{"formula": "C", "sg": "Fd-3m, no. 227", "case": "nearest-neighbor N_C–Al_C pair, charge -1, spin 1/2, about Cs symmetry, nucleus: C with 4 C at 1.53 to 1.55 Å, 2.35 Å from the atom with the most spin, mean of 2 alike", "xc": "DD-PBE0 on HSE06 geometries", "A_iso(¹³C) [MHz]": 39.4, "axial component b of the carbon-13 hyperfine tensor (A∥ = a + 2b) [MHz]": 2.93, "net unpaired spin inside the atomic Voronoi polyhedron [electrons]": 0.030}